DFT-PBE gives the hcp titanium(0001) surface (9.2-Å-thick slab) (remark: doubtful: it includes the strain energy of another functional's geometry) a surface energy of 2.0 J/m². Experiment gives Ti (P63/mmc) a mean surface energy of 1.7 J/m².
DFT-PBEsol predicts that the rocksalt sodium hydride(001) surface (16.8-Å-thick slab) has a surface energy of 0.2 J/m².
DFT-PBE predicts that the tetragonal In2Ga(001) surface (I4/mmm) (18.9-Å-thick slab) (remark: doubtful: it includes the strain energy of another functional's geometry) has a surface energy of 0.3 J/m².
r²SCAN+rVV10 predicts that the (100) surface plane of tetragonal LiFeAs (lithium iron arsenide) (P4/nmm) (9.3-Å-thick slab) (remark: doubtful: it includes the strain energy of another functional's geometry) has a surface energy of 1.7 J/m².